CaIr2Zr2 in I4/mmm by DFT (r2SCAN) → states at the Fermi level per eV per atom of its element (Ca 3d) 0.39, states at the Fermi level per eV per atom of its element (Zr 4d) 0.97, states at the Fermi level per eV per atom of its element (Ir 5d) 0.21
Cs3F10Re2S in I4/mmm by DFT (r2SCAN) → formation energy -2.52 eV per atom
La2Pd3Zn2 in Cmcm by DFT (r2SCAN) → states at the Fermi level 0.54 per eV per atom
CsS3Ta in Pnma by r²SCAN+rVV10 → calculated band gap 1.40 eV
FeLa8Sn2 in C2/m by DFT (r2SCAN) → sizes of spin moments (with spin-orbit coupling, Fe) 1.56 μB, net spin moment (with spin-orbit coupling) 1.58 μB per formula unit
MgNi5Ti4 in P4/mmm by DFT (r2SCAN) → colour CIELAB (L*) 70, colour CIELAB (a*) -3, colour CIELAB (b*) -10, colour CIELAB (C*) 11
Cu6MnZn in C2/m by DFT (r2SCAN) → formation energy -0.05 eV per atom
Ba3Ag3InTe6 in Cmc21 by r²SCAN+rVV10 shifted to the HSE06 gap → calculated onset above band gap 0.25 eV, onset of direct absorption at 10 per μm 2.42 eV, direct absorption at 589 nm 5.0 per μm, efficiency of an ideal solar cell 0.5 μm thick by direct absorption 27.6 %